{"compound": "lutetium scandate", "space_group": "P63cm", "method": "r²SCAN", "mean Bader basin volume (Lu) [Å³]": 11.8, "mean Bader basin volume (Sc) [Å³]": 9.1, "mean Bader basin volume (O) [Å³]": 14.6}
{"compound": "Mg3Pt2", "space_group": "Immm", "method": "r²SCAN", "mean Bader basin volume (Mg) [Å³]": 6.2, "mean Bader basin volume (Pt) [Å³]": 35.0}
{"compound": "Ni4Rh4Cu", "space_group": "I4/mmm", "method": "r²SCAN", "mean Bader basin volume (Ni) [Å³]": 10.7, "mean Bader basin volume (Rh) [Å³]": 14.4, "mean Bader basin volume (Cu) [Å³]": 10.6}
{"compound": "CaAg8Zn2", "space_group": "C2/m", "method": "r²SCAN", "mean Bader basin volume (Ca) [Å³]": 12.6, "mean Bader basin volume (Ag) [Å³]": 19.3, "mean Bader basin volume (Zn) [Å³]": 13.7}
{"compound": "Nb4Co5Bi5", "space_group": "I-4", "method": "r²SCAN", "mean Bader basin volume (Nb) [Å³]": 15.8, "mean Bader basin volume (Co) [Å³]": 15.2, "mean Bader basin volume (Bi) [Å³]": 26.4}
{"compound": "C4H11NO4", "space_group": "P21", "method": "r²SCAN+rVV10", "mean Bader basin volume (C) [Å³]": 6.6, "mean Bader basin volume (H) [Å³]": 3.9, "mean Bader basin volume (O) [Å³]": 16.3, "mean Bader basin volume (N) [Å³]": 12.9}
{"compound": "Ta2FeCo3", "space_group": "R-3m", "method": "r²SCAN", "mean Bader basin volume (Ta) [Å³]": 14.9, "mean Bader basin volume (Fe) [Å³]": 11.7, "mean Bader basin volume (Co) [Å³]": 12.3}
{"compound": "C15H12N2OS", "space_group": "P-1", "method": "r²SCAN+rVV10", "mean Bader basin volume (C) [Å³]": 9.9, "mean Bader basin volume (H) [Å³]": 6.1, "mean Bader basin volume (O) [Å³]": 16.6, "mean Bader basin volume (N) [Å³]": 15.9, "mean Bader basin volume (S) [Å³]": 25.1}
{"compound": "Cu4Ge3SiO12", "space_group": "Pmm2", "method": "r²SCAN+U+rVV10", "mean Bader basin volume (Cu) [Å³]": 10.2, "mean Bader basin volume (Ge) [Å³]": 7.5, "mean Bader basin volume (Si) [Å³]": 2.9, "mean Bader basin volume (O) [Å³]": 13.7}
{"compound": "Nb6RhAl", "space_group": "Pm-3", "method": "r²SCAN", "mean Bader basin volume (Nb) [Å³]": 16.8, "mean Bader basin volume (Rh) [Å³]": 21.3, "mean Bader basin volume (Al) [Å³]": 15.2}
{"compound": "CaYCu3", "space_group": "Cmcm", "method": "r²SCAN", "mean Bader basin volume (Ca) [Å³]": 16.2, "mean Bader basin volume (Y) [Å³]": 16.2, "mean Bader basin volume (Cu) [Å³]": 23.2}
{"compound": "Eu2Pt3Sn5", "space_group": "Cmc21", "method": "r²SCAN", "mean Bader basin volume (Eu) [Å³]": 19.1, "mean Bader basin volume (Pt) [Å³]": 25.6, "mean Bader basin volume (Sn) [Å³]": 22.1}
{"compound": "CrAl6", "space_group": "Cmcm", "method": "r²SCAN", "mean Bader basin volume (Cr) [Å³]": 22.7, "mean Bader basin volume (Al) [Å³]": 14.5}
{"compound": "PbTbCuSe3", "space_group": "Pnma", "method": "r²SCAN", "mean Bader basin volume (Pb) [Å³]": 24.9, "mean Bader basin volume (Tb) [Å³]": 16.6, "mean Bader basin volume (Cu) [Å³]": 14.3, "mean Bader basin volume (Se) [Å³]": 30.3}
{"compound": "KPuO2(NO3)3", "space_group": "C2/c", "method": "r²SCAN+U", "mean Bader basin volume (K) [Å³]": 20.6, "mean Bader basin volume (Pu) [Å³]": 14.3, "mean Bader basin volume (N) [Å³]": 6.1, "mean Bader basin volume (O) [Å³]": 15.5}
{"compound": "Li2GeSeS2", "space_group": "Cmc21", "method": "r²SCAN", "mean Bader basin volume (Li) [Å³]": 3.8, "mean Bader basin volume (Ge) [Å³]": 14.2, "mean Bader basin volume (Se) [Å³]": 34.9, "mean Bader basin volume (S) [Å³]": 36.3}